First-principles data

crystal	symmetry	system	theory	remark	result
V2Te3	C2/m, #12	sheet, 2-layer-thick film	r2SCAN+D3(BJ)	-	vacuum work function 4.70 eV
SrTiN2	P4/nmm, #129	(100)-oriented surface, slab thickness = 13.5 Å	HSE12+SOC	-	ionization potential (IP) 4.13 eV
La8Bi3Te4Se	R-3m	S substituting for Te (site 2 of 2), 1 in 8	HSE06	-	DOS within ~0.4 eV of EF 0.409 states/eV per atom
Cu3BiS4	I-42m, #121	Co_{Cu} center (site 1 of 2), x_Co = 16.7%	PBEsol	-	DOS within ~0.4 eV of EF 0.573 states/eV per atom
AlB2-type TaB2	P6/mmm	Br substituting for B, 1 in 16	vdW-DF3-opt1	-	DOS within ~0.4 eV of EF 0.295 states/eV per atom
V5Cr4Ni	P4/mmm	(101) surface, 5.7 Å film	HISS	-	DOS within ~0.2 eV of EF 0.580 states/eV per atom
Ag2SnSe3	Cmc21, #36	-	r2SCAN+D3(BJ)-ATM	-	cell volume per atom 27.5 Å³/atom
RuH	Fm-3m	-	PBEsol	-	DOS within ~0.2 eV of EF 0.560 states/eV per atom; Fermi velocity averaged over the Fermi surface 6.119 10⁵ m/s
triclinic IrTe2	-	(100)-oriented surface, slab thickness = 9.1 Å	r2SCAN	-	DOS within ~0.2 eV of EF 0.395 states/eV per atom
CaTcF6	Fm-3m	neutral Ca vacancy, 32-atom cell, from the pure elements	PBEsol	-	defect formation enthalpy ΔHf 6.97 eV
Na3NbS2Se2	Fmm2, #42	neutral Se_{Nb} center, calculated in a cell of 32 atoms	PBE0-1/3	doubtful	computed width of the largest electronic gap close to EF 2.283 eV
Pt3Ag	I4/mmm	Zn substituting for Ag, 1 in 8	PBEsol	-	DOS within ~0.4 eV of EF 1.049 states/eV per atom